First-principles data

| Formula | Symmetry | Case | Method | Remark | Result |
|---|---|---|---|---|---|
| SrIn4Bi2 | C2/m | - | HSE06 | - | density of states within about 0.2 eV of the Fermi level 0.429 states/eV per atom |
| Mg2ZrN2 | P-3m1 | - | HISS | - | density of states within about 0.2 eV of the Fermi level 0.179 states/eV per atom |
| ScNiSi | P-62m | - | HSE12s | - | density of states within about 0.2 eV of the Fermi level 0.273 states/eV per atom |
| SnGe5 | Imm2 | - | rSCAN | - | density of states within about 0.2 eV of the Fermi level 0.010 states/eV per atom |
| Sc3Ru3BP2 | P-62m | - | r²SCAN+SOC | - | density of states within about 0.2 eV of the Fermi level 0.190 states/eV per atom |
| delta-WN | P-6m2 | sheared by +2.25% between the [0001] and [1-100] axes | WC | - | density of states within about 0.2 eV of the Fermi level 0.510 states/eV per atom; mean Fermi velocity 7.083 10⁵ m/s |
| RhPt | R-3m | - | r2SCAN | - | density of states within about 0.2 eV of the Fermi level 1.624 states/eV per atom; mean Fermi velocity 4.367 10⁵ m/s; Drude plasma energy (mean over directions) 8.775 eV; Drude plasma energy (in the basal plane) 8.568 eV; Drude plasma energy (along c) 9.174 eV; resistivity times mean free path, ρλ (mean over directions) 3.584 10⁻¹⁶ Ω m² |
| VSe | P-6m2 | - | r²SCAN+rVV10 | - | density of states within about 0.2 eV of the Fermi level 0.852 states/eV per atom; mean Fermi velocity 3.063 10⁵ m/s |
| Zr3NiO | Cmcm | -0.75% biaxial strain in the (010) plane | r2SCAN | - | density of states within about 0.2 eV of the Fermi level 0.662 states/eV per atom; energy relative to the unstrained cell 1.652 meV/atom; mean in-plane stress, positive in tension -2.278 GPa |
| NbTi | Cmmm | - | PBEsol | - | density of states within about 0.2 eV of the Fermi level 1.663 states/eV per atom; mean Fermi velocity 3.648 10⁵ m/s; Drude plasma energy (mean over directions) 6.754 eV; resistivity times mean free path, ρλ (mean over directions) 4.830 10⁻¹⁶ Ω m² |
| Sr2Ag | Pnnm | - | HSE06 | doubtful: the k-mesh, or the interpolation on it, may be too coarse | density of states within about 0.2 eV of the Fermi level 0.640 states/eV per atom |
| InSnSb | F-43m | in the unit cell of InSnBi | HSE06 | - | density of states within about 0.2 eV of the Fermi level 0.331 states/eV per atom; mean Fermi velocity 6.521 10⁵ m/s |
| CaYIr2 | P4/mmm | - | PBEsol | - | density of states within about 0.2 eV of the Fermi level 0.484 states/eV per atom; shear modulus (Hill average) 41.08 GPa; Young's modulus (Hill average) 109.7 GPa; elastic constant C11 150.2 GPa; elastic constant C12 93.45 GPa; elastic constant C13 95.76 GPa |
| CoAlGe | P4/nmm | +1% biaxial strain in the (110) plane | HSE06 | - | density of states within about 0.2 eV of the Fermi level 0.254 states/eV per atom; spin polarisation near the Fermi level 1.37 %; largest spin moment on one atom 0.955 μB; energy relative to the unstrained cell 2.272 meV/atom; mean in-plane stress, positive in tension 2.629 GPa |
| Sn3Se4Te2 | P-3m1 | uniaxial strain ∥ [11-20]: -1.6% | HSE06+D3(BJ) | - | density of states within about 0.2 eV of the Fermi level 0.087 states/eV per atom; energy relative to the unstrained cell 1.526 meV/atom; uniaxial stress, positive in tension -1.220 GPa |
| Ba2SrInC | P4/mmm | in the unit cell of Ba2SrInO | MS-PBEl | - | density of states within about 0.2 eV of the Fermi level 1.627 states/eV per atom |